Computed values

With MS-B86bl, we obtain for a neutral Ti vacancy (site 3 of 3) in Ti5Cu3 (P4/mmm) (32-atom cell, Cu-rich) (remark: doubtful: it includes the strain energy of another functional's geometry) an E_f of 3.0 eV.

With HSE06 hybrid DFT, we obtain for a neutral Se vacancy (site 2 of 3) in Pb7Se3Te4 (Cm) (42-atom cell, from the pure elements) (remark: doubtful: it includes the strain energy of another functional's geometry) an E_f of 2.5 eV.

Calculations on a neutral vacancy on the Sn sublattice in Sn2CaSb (No. 123) (32 atoms per supercell, pure elements as reference) with DFT-LDA (remark: doubtful: it includes the strain energy of another functional's geometry) yield an E_f of 0.5 eV.

With r²SCAN+rVV10, we obtain for neutral H in an interstitial position in Zr2PbBaO6 (No. 8) (30 atoms per supercell, pure elements as reference) an E_f of 1.6 eV.

Calculations on a neutral Cd-on-Te antisite defect (site 3 of 3) in Cd6Pb2Se5Te3 (No. 1) (32 atoms per supercell, pure elements as reference) with DFT-LDA (remark: doubtful: it includes the strain energy of another functional's geometry) yield an E_f of 2.6 eV.

With DFT (PBEsol), we obtain for a neutral vacancy on the Te sublattice in BiCsSTe (No. 160) (28 atoms per supercell, pure elements as reference) an E_f of 1.8 eV.

Calculations on a neutral N interstitial in MoNbN2 (No. 51) (32 atoms per supercell, pure elements as reference) with DFT (PBEsol) yield an E_f of 2.9 eV.

With HSE06 hybrid DFT, we obtain for a neutral vacancy on the O sublattice (site 1 of 2) in Cd2OS (No. 8) (32 atoms per supercell, pure elements as reference) an E_f of 2.7 eV.

With r2SCAN meta-GGA, we obtain for a neutral B-on-Se antisite defect (5-fold site) in Hf3BSe3 (No. 11) (28 atoms per supercell, pure elements as reference) an E_f of 4.5 eV.

With r²SCAN+D3(BJ)-ATM, we obtain for neutral H in an interstitial position in VNbI6 (No. 162) (24 atoms per supercell, pure elements as reference) an E_f of 2.1 eV.

With HSE06 hybrid DFT, we obtain for a neutral vacancy on the Se sublattice (site 1 of 3) in a sheet of TiHf3S5Se3 (36 atoms per supercell, pure elements as reference) (remark: doubtful: it includes the strain energy of another functional's geometry) an E_f of 2.3 eV.

Calculations on a neutral vacancy on the Sc sublattice in AlIrSc2 (No. 225) (32 atoms per supercell, pure elements as reference) with DFT (PBEsol) yield an E_f of 0.9 eV.

With MACE-MPA-0 (machine-learned potential), we obtain for a neutral vacancy on the Co sublattice (next to 11 Co and 1 Cu) in CuCo8 (No. 139) (Cu-rich limit, 27-atom supercell) an E_f of 1.7 eV.

With PET-OMat-S (machine-learned potential), we obtain for a neutral Ru vacancy in RuIr3 (Pm-3m) (32-atom cell, Ru-rich) an E_f of 1.5 eV.

With HSE06 hybrid DFT, we obtain for a neutral Al-on-Ga antisite defect in Al2GaSc3N6 (No. 164) (48 atoms per supercell, pure elements as reference) (remark: doubtful: it includes the strain energy of another functional's geometry) an E_f of -2.3 eV.

With DFT-LDA, we obtain for a neutral vacancy on the O sublattice in AgSr2LiO4 (No. 123) (32 atoms per supercell, pure elements as reference) (remark: doubtful: it includes the strain energy of another functional's geometry) an E_f of 2.6 eV.